compound	space group	case	method	result	measured
molybdenum ditelluride	-	nanosheet, in-plane strain: +1%, biaxial	DFT-LDA	electron affinity 4.03 eV	-
HfNbTi$_{2}$Si$_{4}$	#47	at 4 GPa	r2SCAN meta-GGA	lattice constant a 3.615 Å; lattice constant b 4.439 Å; lattice constant c 7.537 Å; density 6.582 g/cm³; mean distance to the nearest neighbour 2.584 Å; shortest distance from Nb to its first shell of neighbours 2.659 Å	-
zinc-blende AlAs	F-43m	+3% uniaxial strain along [001]	PBE+D3(BJ)	lowest optical phonon at the zone centre (negative if imaginary) 352.9 cm⁻¹; mean electronic relative permittivity 9.427	unstrained AlAs (F-43m): electronic permittivity 8.16 (300 K)
PbSn$_{2}$C$_{3}$	#156	-	PBE+D3	volume 17.1 Å³/atom	-